Computed values

* tetragonal (P4mm) KNbO$_{3}$(001) sandwiched between SrO-terminated SrNbO$_{3}$(001) electrodes under short-circuit conditions, 17 cation planes thick, ending in NbO2, cubic perovskite SrNbO3 strained to fit the film, started as one domain, polarity named as it started, planes counted from the interface that the polarization points away from: r²SCAN+rVV10 (remark: not checked against measurements; the film split into two opposed domains, so its polarization and field are only means) out-of-plane polar cation-anion offset in cation plane 7 0.13 Å, out-of-plane polar cation-anion offset in cation plane 8 0.07 Å, out-of-plane polar cation-anion offset in cation plane 9 0.07 Å, out-of-plane polar cation-anion offset in cation plane 10 0.02 Å, out-of-plane polar cation-anion offset in cation plane 11 -0.01 Å, out-of-plane polar cation-anion offset in cation plane 12 -0.04 Å
* hafnium dioxide (HfO$_{2}$) (Pca2$_{1}$), H-Ti pair (H$_{\mathrm{i}}$–Ti$_{\mathrm{Hf}}$), charge -3, spin 1, about C1 symmetry, nucleus: O with 2 Hf at 1.99 to 2.06 Å and 1 Ti at 2.21 Å, 2.21 Å from the atom with the most spin: r²SCAN on HSE06 geometries (remark: the electron may be partly the host's own) quadrupole coupling eQVzz/h of ¹⁷O 1.24 MHz, net spin on the atom (in its Voronoi cell) 0.035 electrons
* gaseous HfCl3(NC4H8), name: trichloro(pyrrolidino)hafnium: binary-encounter-Bethe (BEB) theory on G0W0 levels//ωB97X-D3(BJ) (remark: not checked against measurements) peak total electron-impact ionization cross section 27.2 Å², electron energy at the peak of the ionization cross section 72 eV
* (100)-oriented Si (2×1 reconstruction, starting termination of one H per dimer atom, subsequent HCl uptake of 5.1 nm⁻²), recoil ejection of Cl from the surface, kick along the outward normal to the Cl atom, which has 1 Cl-Si bond to the surface and is outermost, 1.18 nm² cell at 0 K, one trajectory after a recoil of 4.585 eV, the departing fragment being the kicked atoms with any ligands that hung on them, less any that have broken away: r²SCAN molecular dynamics magnetic moment within the departing fragment's atomic spheres (at 10.37 fs) 0.00 μB, magnetic moment within the departing fragment's atomic spheres (at 22.62 fs) 0.00 μB, magnetic moment within the departing fragment's atomic spheres (at 38.02 fs) 0.00 μB, magnetic moment within the departing fragment's atomic spheres (at 60.02 fs) 0.00 μB, magnetic moment within the departing fragment's atomic spheres (at 123.82 fs) 0.06 μB, magnetic moment within the departing fragment's atomic spheres (at 233.82 fs) 0.08 μB
* OH-terminated α-cristobalite SiO$_{2}$(101) bearing 4.9 single Si–OH groups per square nanometer, O atom (in CHO2Ru; bonded to C and Ru; accepting an H bond from O; one of 2 alike) of the adsorbed product of the step O-Ru(C5H5)* + HCOOH → O-Ru(O2CH)* + CpH (earlier: RuCp2 binds at O-H and loses Cp as CpH), surface concentration Γ = 0.61 nm⁻²: r²SCAN ΔSCF on r²SCAN+rVV10 geometries (remark: its lab check passed, but had no case like this; the product may have lower forms) core-level O 1s binding energy (from the vacuum level of the adsorbate-free surface, calibrated to one measured line) 538.33 eV, core-level O 1s binding-energy shift (relative to the substrate's own line) 0.36 eV, initial-state part of the O 1s shift (relative to the substrate's own line) 0.81 eV, final-state (screening) part of the O 1s shift (relative to the substrate's own line) -0.45 eV
* β-gallia, vanadium at the Ga position, charge +1, spin 1/2, on the Ga site with 6 O at a mean 2.00 Å, about Cs symmetry, nucleus: Ga with 6 O at 1.93 to 2.08 Å, 3.07 Å from the atom with the most spin, mean of 2 alike: DD-PBE0 on HSE06 geometries quadrupole coupling eQVzz/h of ⁶⁹Ga 15.4 MHz, net spin on the atom (in its Voronoi cell) 0.006 electrons
* 4H-SiC (P63mc), interstitial Ru, 4H polytype, charge -1, spin 1/2, about C1 symmetry: PBEsol on HSE06 geometries net spin on all the C atoms 0.50 electrons, net spin on all the Ru atoms 0.27 electrons, net spin on all the Si atoms 0.23 electrons
* non-polar orthorhombic (Pbcn) HfO2 with La on 6.25% of the cation sites, compensating vacancies on 1.56% of the O sites and uncompensated vacancies on 3.12% of the O sites, stress-free, one quasi-random Hf30La2O61 cell: r²SCAN+rVV10 (remark: not checked against measurements; an electronic state is unsure) shortest edge of the pseudocubic cell 4.955 Å, middle edge of the pseudocubic cell 5.208 Å, longest edge of the pseudocubic cell 5.672 Å
* amorphous ternary oxide containing indium and zinc in a mole ratio of 1 to 3, O atom (bonded to 1 In and 3 Zn; 3.48 Å from the defect) at an O vacancy with one H 3.0 Å away (charge -1; as H on metal; the missing O was bonded to 1 In and 3 Zn; the metals nearest to the vacant site are Zn at 1.4 Å, Zn at 1.5 Å, In at 2.1 Å, Zn at 2.5 Å and Zn at 3.2 Å): r2SCAN (remark: not checked against measurements; a learned potential made the glass; it may ionize in a larger cell; metals trap two of the electrons, and in HSE06 such forms are almost never as stable as charge +1; without the cell's charged background, about 0.2 eV higher per unit of positive charge; with the core hole its sign may differ) initial-state O 1s binding-energy shift (relative to its element's mean in the defect-free film) 0.01 eV, initial-state O 1s binding-energy shift (relative to the same atom without the defect) -0.15 eV
* (110)-oriented SrTiO$_{3}$/SrZrO$_{3}$ perovskite superlattice, 3/1 cation-layer period, stress-free, P21 symmetry: r²SCAN+rVV10 (remark: not checked against measurements) mean bond length of Sr 2.729 Å, shortest bond of Sr 2.538 Å, effective coordination number of Sr 10.4, largest displacement of Sr from its ideal site 0.15 Å, mean bond length of Ti 1.948 Å, shortest bond of Ti 1.829 Å
* β-Si$_{3}$N$_{4}$(0001) surface terminated with 6.0 NH$_{2}$ and 6.0 NH per nm², band of the wag of CH2 bonded to C and Ru (the lower in wavenumber of 2 such; one mode per cell) at the reacting site after the step Ru(dmbd)(CO)3 → Ru(dmbd)(CO)2* + CO (dmbd = 2,3-dimethylbutadiene), in-plane cell area of 1.5 nm²: r²SCAN+rVV10 (remark: the product may have lower forms) share of the named motion in the band 74 %
* aqueous conversion of [Ce(C3H6NO2)(H2O)7]²⁺ (capped square antiprismatic, doublet, ligand bound by 1 amine N and 1 carboxyl O) to [Ce(C3H6NO2)(H2O)7]²⁺ (dodecahedral, doublet, ligand bound by 1 carboxyl O), ligand, in any protonation state: L-alaninate: r²SCAN-D4/SMD//B3LYP-D4 with no outer waters (remark: not checked against measurements; Ce's f orbital was held fixed, which can move it by several kJ/mol) standard Gibbs energy change at 25 °C 5.3 kJ/mol
* encounter complex in the gas-phase protolytic reaction of In(CH$_{3}$O)$_{2}$F with CH$_{3}$OH yielding In(CH$_{3}$O)$_{3}$ and HF, 2S+1 = 1: PW6B95-D3(BJ)//ωB97X-D3(BJ) (remark: not checked against measurements) enthalpy at 298 K relative to the separated reactants -77.2 kJ/mol
* Ni at the Σ11 (332)[1-10] symmetric tilt grain boundary in fcc Cu, substituting for Cu, 3.34 solute atoms per nm²: r2SCAN (remark: the solute's site lies off the boundary plane) shortest Ni-Cu distance 2.39 Å, shortest Ni-Ni distance 2.53 Å, Bader charge of the Ni solute -0.07 e, expansion normal to the boundary, relative to the clean one -0.03 Å
* surface formed by adsorbing HCl on bare rutile GeO$_{2}$(110) at an areal density of 3.7 nm⁻², surface area of 1.07 nm² per cell: r²SCAN+rVV10 (remark: from a provisional projection; sensitive to the slab's thickness) mean H-O ICOHP (added H bonded to 1 O) -8.78 eV, mean H-O bond order ICOBI (added H bonded to 1 O) 0.72
* bare Rh(111), band of the symmetric Rh-F stretch of F bonded to three Rh (one mode per cell) at the reacting site after the step MoF6 → MoF5* + F*, 1.0 nm² cell: PBEsol (remark: the product may have lower forms) mean length of the stretching bonds 2.210 Å